Calculated properties

diamond cubic Si in Fd-3m, Al on Si's site next to Zn on Si's site, charge 0, spin 1/2, about Cs symmetry, nucleus: Si with 4 Si at 2.36 to 2.37 Å, 3.82 Å from the atom with the most spin, mean of 2 alike / DD-PBE0 on HSE06 geometries (remark: the cell is far too small for this state) / N↑ − N↓ in the atom's Voronoi cell 0.016 electrons
quartz (silica) in P3₂21, #154, defect pair of C on the O site and C on the Si site, charge -1, spin 1/2, about C1 symmetry, nucleus: C with 3 O at 1.39 to 1.42 Å and 1 C at 1.50 Å, part of the defect, 1.5 Å from the atom with the most spin / r2SCAN on HSE06 geometries (remark: this charge is never the stable one) / N↑ − N↓ in the atom's Voronoi cell 0.005 electrons
baddeleyite-type hafnium oxide, Sc on the Hf site, charge 0, spin 1/2, about C1 symmetry, nucleus: Sc with 7 O at 2.05 to 2.33 Å, part of the defect, 2.19 Å from the atom with the most spin / r2SCAN on HSE06 geometries (remark: a lower, rearranged state exists) / N↑ − N↓ in the atom's Voronoi cell -0.011 electrons
4H-silicon carbide, defect pair of F on the C site and a missing Si atom, 4H polytype, charge -2, spin 1/2, on the hexagonal site of Si and the quasi-cubic site of C, about C1 symmetry, nucleus: Si with 4 C at 1.83 to 1.91 Å, 1.83 Å from the atom with the most spin / PBEsol on HSE06 geometries / N↑ − N↓ in the atom's Voronoi cell 0.009 electrons
beta-Si3N4 in P63/m, N on Si's site, charge +2, spin 1/2, about Cs symmetry, nucleus: Si with 4 N at 1.73 to 1.76 Å, 3.34 Å from the atom with the most spin, mean of 2 alike / DD-PBE0 on HSE06 geometries / N↑ − N↓ in the atom's Voronoi cell 0.000 electrons
rutile SnO2 in P42/mnm, vacancy of O, charge +1, spin 1/2, about C2v symmetry, nucleus: Sn with 6 O at 2.05 to 2.09 Å, 4.82 Å from the atom with the most spin, mean of 4 alike / DD-PBE0 on HSE06 geometries / N↑ − N↓ in the atom's Voronoi cell 0.002 electrons
Si2N2O in Cmc21, N on O's site next to a vacancy of O, charge +2, spin 1/2, about Cs symmetry, nucleus: Si with 1 O at 1.62 Å and 3 N at 1.72 to 1.73 Å, 3.22 Å from the atom with the most spin, mean of 2 alike / PBEsol on HSE06 geometries / N↑ − N↓ in the atom's Voronoi cell 0.000 electrons
zinc-blende GaP in F-43m, interstitial Ga, charge +2, spin 1/2, about Td symmetry, nucleus: P with 4 Ga at 2.34 to 2.37 Å, 5.96 Å from the atom with the most spin, mean of 12 alike / HSE / N↑ − N↓ in the atom's Voronoi cell 0.009 electrons / PAW-sphere p spin population of the atom 0.004 electrons